Computed values

K/Ta co-substituted Sr3Ti2O7 (Ruddlesden-Popper phase, 2 K replacing Sr and 2 Ta replacing Ti in 2 f.u.) (lowest arrangement found, stress-free, space group C2, the ideal Ruddlesden-Popper cell's axes a ≤ b) was studied in PBEsol (remark: not checked against measurements; the cell is polar, so this may be a frozen ferroelectric's response; includes local shifts around the defects), where its ionic polarisation (point-charge model, formal valences) equals 12.0 μC cm⁻².
Within HISS, substitutional F on the O site in amorphous In-Ga-O (In:Ga = 1:5) (at an O site with original Ga–O bond lengths of 1.83, 1.95 and 1.95 Å) (remark: a learned potential made the glass; not checked against measurements; one site in one model) is found to have a (+/-) charge transition level below the CBM of -0.49 eV.
Within ωB97X-D3(BJ), gaseous Sn(OH)⁻ (triplet, anion of: hydroxotin) is found to have a Hirshfeld atomic charge of Sn of -0.60 e, a Hirshfeld charge on the OH ligand of -0.40 e, a Sn Hirshfeld spin population of 1.89 and an integrated spin density on the OH ligand (Hirshfeld partitioning) of 0.11.
Within HSE06 (partly with r²SCAN force constants) + T-matrix and Boltzmann transport, a vacancy on Si's site in β-Si3N4 (space group P63/m) (charge -4, no free-carrier scattering, 1e20 defects/cm³) (remark: the same calculation in r2SCAN missed its lab check on dopants that give free carriers; the defect's scattering is probably a little low; this method makes the pure crystal's conductivity far too high; a lower structure may have been missed; this charge state may not be the stable one) is found to have a κ_L (⊥ c, 300 K) of 67.1 W/mK and a lattice thermal conductivity along the c axis at 300 K of 113 W/mK.
Within r²SCAN+rVV10, PH3 adsorbed on hydroxylated wurtzite ZnO(0001), with 5.6 bridging OH per nm² (coverage 0.92 per nm², intact) (remark: the slab has an unscreened polarization field; a bond of the surface opens) is found to have a Bader net charge on the adsorbed molecule or its fragments of 0.10 e and a vacuum energy level shift on adsorption of -0.11 eV.
Within r²SCAN + SOC + Boltzmann transport with a constant mean free path, Ge2LaPd2 (space group I4/mmm) (r2SCAN-relaxed structure) (remark: the same calculation in r2SCAN missed its lab check) is found to have a low-field ordinary Hall constant at 295 K for a field applied along the a direction (positive if hole-like) of 1.82 ×10⁻¹⁰ m³/C, an ordinary Hall resistivity per unit field ρ_H/B at 295 K for weak B along c (negative for electron-like conduction) of -1.39 ×10⁻¹⁰ m³/C and an orientationally averaged weak-field ordinary Hall coefficient at 295 K of 0.754 ×10⁻¹⁰ m³/C.
The reaction P=O + H2O → P(OH)-OH of one molecule with one P=O bond in phosphosilicate glass with one P to eight Si (modelled as Si32P4O74) (at one 1.45 Å bond picked as typical, with the attacked P bonded to O at 1.45, O at 1.55, O at 1.55 and O at 1.59 Å, and the double bond's O to 1 P, with the molecule beside it, before it reacts) was studied in r²SCAN+rVV10 (remark: the glass is a bond-switching model), where its distance from the attacked P to the double bond's O equals 1.45 Å, its P(attacked)–O(molecule) distance equals 3.58 Å, its O(molecule)–H(transferred) distance equals 0.98 Å and its distance from the double bond's O to the transferred H equals 4.42 Å.
Within r²SCAN+rVV10//rev-vdW-DF2, the reaction Ru(dmbd)(CO)3* → Ru(dmbd)(CO)2* + CO* on Ru(10-11) (dmbd: 2,3-dimethylbutadiene) (remark: the same calculation in rev-vdW-DF2 missed its lab check; it probably has a faster way to split) is found to have an intrinsic activation energy of the surface step, from the adsorbed reactant of 0.03 eV and a transition-state energy relative to the gas-phase reactant of -5.14 eV.
Within RPBE//rev-vdW-DF2, Rh(acac) adsorbed on Al/Rh-terminated RhAl(110) (acac: acetylacetonate) (remark: the same calculation in rev-vdW-DF2 missed its lab check) is found to have a formation energy taking Rh(s), CH4(g), H2O(g) and H2(g) as the reference states of 6.92 eV.
monoclinic P21/c ZrO2 with 3.12% cation-site Sr doping and 1.56% of O sites vacant for charge compensation (in-plane lattice fixed to the polar phase's (001) plane at +2% biaxial strain, most stable orientation of this phase, one Zr31SrO63 special quasirandom structure) was studied in r²SCAN+rVV10 (remark: not checked against measurements), where its energy above the polar Pca2_1 film equals -50.5 meV per formula unit.
Cl_Se point defect in suspended monolayer 2H-WSe2 was studied in rev-vdW-DF2 (remark: not checked against measurements), where its uncharged-defect formation energy (μ from Cl2 gas and solid Se) equals 1.10 eV.
SiFI2* → SiI2* + F* on the Si-terminated tetragonal WSi2(112) surface was studied in rev-vdW-DF2 (remark: not checked against measurements; the surface itself rearranges; a pose with a barely broken bond is lower), where its reaction energy for separately adsorbed reactants and products equals -0.33 eV.
Within DD-r²SCAN, Hf on Si's site next to interstitial H in α-quartz SiO2 (space group P3221) (net spin 1 μB at charge 0 and 0 μB at charge -1, in a metastable form at charge 0) (remark: one charge is never the lowest (negative U); such values missed their lab check) is found to have an E(q = 0, R_eq of q = -1) − E(q = 0, R_eq of q = 0) of 2.02 eV and an E(q = -1, R_eq of q = 0) − E(q = -1, R_eq of q = -1) of 3.28 eV.
Within r²SCAN+rVV10 + harmonic transition-state theory, an O vacancy near the interface of amorphous HfO2 on monolayer WS2 (1.1 Å into the amorphous HfO2 from interface 1, total charge +2, reaction: H in the O vacancy + H on a nearby anion → the vacancy + H2) (remark: one path at one site in one model; may include a change elsewhere in the stack; the reactants have a lower arrangement; only H's modes are counted; no tunnelling; not checked against measurements) is found to have a deuterium kinetic isotope effect (k_H/k_D) on the forward rate constant at 125 °C of 3.2 and a deuterium kinetic isotope effect (k_H/k_D) on the forward rate constant at 400 °C of 2.2.
Within LAK on r²SCAN geometries, an O atom (bonded to 3 In and 1 Ga; 3.37 Å from the defect) at an O vacancy (charge 0; the missing O was bonded to 3 In and 1 Ga; nearest metals In at 1.5 Å, Ga at 1.8 Å, In at 2.6 Å, In at 2.7 Å and Ga at 3.2 Å) in low-density non-crystalline InGaZnO4 (mass density 5.53 g/cm³) (remark: such values missed their lab check; a learned potential made the glass; includes a lasting rearrangement of the glass) is found to have a ¹⁷O quadrupolar coupling constant C_Q of -2.07 MHz.
Within HSE06-D3(BJ)//r²SCAN+rVV10, the reaction SiH4 → SiH3* + H* on amorphous HfO2 surface bearing 6.7 OH groups per nm² (1.19 nm² supercell) (remark: r2SCAN+rVV10 missed its lab check on barriers; a higher saddle may lie on the way; one patch of a glass that a learned potential made; other bonds change too; the saddle covers only part of the step) is found to have an activation energy from the adsorbed state of 0.85 eV and an apparent activation energy relative to the separated reactants of 0.34 eV.
the dissociation of adsorbed MoCl4 into adsorbed MoCl3 and Cl on Mo(110) was studied in r²SCAN+rVV10//rev-vdW-DF2 (remark: this method puts whole depositions too far uphill), where its reaction energy for separately adsorbed reactants and products equals 0.25 eV.
the gas-phase dissociation GaMe(OH)2 → GaMe(OH) + OH was studied in B2GP-PLYP-D3(BJ)//ωB97X-D3(BJ) (remark: not checked against measurements), where its bond strength (BDE, 0 K) equals 4.49 eV.
Within r²SCAN+rVV10, the reaction Si-H* + Si2Cl6 → Si-Si(SiCl3)Cl2* + HCl on silicon (100) surface, 2×1 dimer reconstruction, with one hydrogen atom on each dimer atom (1.18 nm² supercell) is found to have a length of the new Si-Si bond in the product of 2.34 Å.
Within ωB97X-D3(BJ), gaseous TiO(OH)⁻ (triplet, anion of: hydroxooxotitanium) (remark: a ground state's spin is unsure) is found to have a Hirshfeld atomic charge of Ti of -0.06 e, a charge from Hirshfeld population analysis on the lone O bound to the central Ti of -0.59 e, a Hirshfeld charge on the OH ligand of -0.35 e, a Ti Hirshfeld spin population of 2.00, a Hirshfeld spin on the terminal O bound directly to the central Ti of -0.03 and an integrated spin density on the OH ligand (Hirshfeld partitioning) of 0.03.
Within PBEsol, P2Ti (space group Pnma) (structure optimized with r2SCAN, axes chosen so that c > a > b) is found to have a specific Sharvin conductance, (111) plane of 0.226 ×10¹⁵ S/m².
gaseous WCl(OH)⁻ (quartet, anion of: chloro(hydroxo)tungsten) was studied in ωB97X-D3(BJ), where its energy of zero-point vibrations equals 0.344 eV.
the reaction [Mo(H2O)6]³⁺ + NH2OH ⇌ [Mo(NH2OH)(H2O)5]³⁺ + H2O in aqueous solution (ligand, in any protonation state: hydroxylamine) was studied in ωB97M-V/SMD//B3LYP-D4 with no outer waters (remark: this method missed its lab check; the method's mean absolute error on like measurements is 8.1 log units), where its log K for binding at 25 °C equals 6.1 and its standard-state reaction Gibbs free energy (25 °C) equals -34.9 kJ/mol.
Within r²SCAN+rVV10//rev-vdW-DF2, bond cleavage in TaH2* yielding TaH* + H* on ε-TaN(10-11) terminated by N atoms (remark: the same calculation in rev-vdW-DF2 missed its lab check; no saddle, as the path falls straight to the products) is found to have an energy of the highest point on the proposed path relative to the adsorbed reactant of 0.54 eV.